[r2SCAN] TiV4Mn (C2/m): magnitude of e²qQ/h at the Mn site = 3.92 MHz, highest Mn NQR frequency = 1.17 MHz